Calculations on cubic IrRuHf2 (Fm-3m, cubic) with HSE yield a volume per atom of 17.1 Å³ per atom.
Calculations on rhombohedral NaGdS2 (R-3m, rhombohedral) with MS1 (remark: doubtful: it includes the strain energy of another functional's geometry) yield a formation enthalpy of -1.95 eV atom⁻¹.
Calculations on triclinic C16H4Br4N4 (P-1, triclinic) (+3.6% biaxial strain in the (100) plane, other dimensions held) with r²SCAN+D3(BJ) (remark: doubtful) yield a hole effective mass (harmonic mean over directions) of 1.817 m0.
Calculations on rhombohedral COS (R3m, rhombohedral) (+1% biaxial strain in the (10-10) plane) with PET-OMat-S+D3(BJ) (machine-learned potential) yield a volume per atom of 21.7 Å³ per atom.
With LAK, we obtain for rhombohedral Ge5Si2 (R3m, rhombohedral) a hole effective mass (harmonic mean over directions) of 0.135 m0.
Calculations on trigonal CoRuAcO6 (P-31c, trigonal) with optPBE-vdW (remark: doubtful: it includes the strain energy of another functional's geometry) yield a formation enthalpy of -1.92 eV atom⁻¹.
With DFT-LDA, we obtain for Ca2SiTe4 (Cmmm) a near-Fermi-level density of states (DOS, window half-width ≈ 0.4 eV) of 0.332 states/eV per atom.
With HSE, we obtain for tetragonal HgPdCs2Br6 (I4/mmm, tetragonal) a theoretical direct gap Eg,dir of 2.628 eV.